Calculated properties

We ran r²SCAN+D3(BJ) on CdGeAs2 (cadmium germanium arsenide) [Amm2] (remark: doubtful: the average over energy may be far from the value at the Fermi level itself, and can even change the other way) and found that its density of states within about 0.4 eV of the Fermi level is 0.260 states/eV per atom.
When a neutral Ti vacancy (site 1 of 3) in HfTi3CN3 [R3m] (+4.5% biaxial strain in the (0001) plane, 32-atom supercell) is calculated with PBEsol, the density of states within about 0.4 eV of the Fermi level is 0.299 states/eV per atom.
We ran r²SCAN+SOC on a Ti-on-Hf substitution in NbHfC2 [P4/mmm] (1 out of 8) and found that its density of states within about 0.4 eV of the Fermi level is 0.258 states/eV per atom.
When a Zn-on-Ga substitution in GaLiNaH2 [I4mm] (1 out of 5) is calculated with PBE, the density of states within about 0.4 eV of the Fermi level is 0.114 states/eV per atom.
We ran r2SCAN on MoSeTe [Pmn21] and found that its density of states within about 0.4 eV of the Fermi level is 0.303 states/eV per atom.
We ran r2SCAN on Cu6PtPd [Fm-3m] and found that its density of states within about 0.4 eV of the Fermi level is 0.357 states/eV per atom, its shear modulus (Hill average) is 55.72 GPa, its Young's modulus (Hill average) is 151.5 GPa and its highest zone-centre vibration of the computed cell is 253.5 cm⁻¹.
When Au substituting for Ir in Cr3Ir [Pm-3n] (25% Au) is calculated with MS2 (remark: doubtful), the density of states within about 0.4 eV of the Fermi level is 1.237 states/eV per atom.
We ran AM05 on a neutral Ge interstitial in Si2CGe [R3m] (28-atom cell) and found that its density of states within about 0.4 eV of the Fermi level is 0.202 states/eV per atom.
We ran PBE on Ru3PbO8 [C2/m] and found that its density of states within about 0.4 eV of the Fermi level is 0.586 states/eV per atom.
When a neutral Lu vacancy in PbPd2Lu2 [P4/mbm] (30 atoms/cell) is calculated with PBEsol, the density of states within about 0.4 eV of the Fermi level is 0.506 states/eV per atom.
When neutral interstitial O in Zr2CO [P4/mmm] (32 atoms/cell) is calculated with vdW-DF2, the density of states within about 0.4 eV of the Fermi level is 0.326 states/eV per atom.
When W substituting for Zr in HfZrCN [P3m1] (11.1% W) is calculated with PBE, the density of states within about 0.4 eV of the Fermi level is 0.308 states/eV per atom.
When a C-on-N substitution (site 4 of 4) in Ti5Hf2N7 [C2/m] (14.3% C substitution) is calculated with r2SCAN, the density of states within about 0.4 eV of the Fermi level is 0.370 states/eV per atom.
When Au [Im-3m] is calculated with r2SCAN, the density of states within about 0.4 eV of the Fermi level is 0.271 states/eV per atom.
When GaAlNAs [Pm] is calculated with r²SCAN+D3(BJ), the density of states within about 0.4 eV of the Fermi level is 0.024 states/eV per atom.
When a F-on-S substitution in WNbS2Se2 [P-6m2] (1 out of 8) is calculated with GFN1-xTB (tight binding) (remark: doubtful: it relaxed to a cell whose proportions differ from the given one's by over 8%), the density of states within about 0.4 eV of the Fermi level is 0.511 states/eV per atom.
We ran LDA on In8AuPd [C222] and found that its density of states within about 0.4 eV of the Fermi level is 0.468 states/eV per atom.
We ran LDA on a neutral As-on-Al antisite in rock-salt AlAs [Fm-3m] (54-atom cell) (remark: doubtful) and found that its density of states within about 0.4 eV of the Fermi level is 0.355 states/eV per atom.
We ran optB88-vdW on Ga3Hf5 [P63/mcm] and found that its density of states within about 0.4 eV of the Fermi level is 0.678 states/eV per atom.
When MoSi7C8 [R3m] is calculated with WC (remark: doubtful: the average over energy may be far from the value at the Fermi level itself, and can even change the other way), the density of states within about 0.4 eV of the Fermi level is 0.121 states/eV per atom.
When an Au-on-Li substitution in Zn3CdPt3Li [P-4m2] (1 out of 4) is calculated with r²SCAN+SOC, the density of states within about 0.4 eV of the Fermi level is 0.327 states/eV per atom.
We ran PBE+rVV10L on a neutral Si vacancy (site 2 of 2) in WVSi2C4 [P3m1] (32 atoms/cell) and found that its density of states within about 0.4 eV of the Fermi level is 0.334 states/eV per atom.
When a sheet of HfTiS2Se2 is calculated with PBEsol (remark: doubtful), the density of states within about 0.4 eV of the Fermi level is 0.159 states/eV per atom.
We ran PBEsol on Ga substituting for Si (site 2 of 4) in Si6C5Ge [Pmm2] (4.17% Ga) and found that its density of states within about 0.4 eV of the Fermi level is 0.057 states/eV per atom.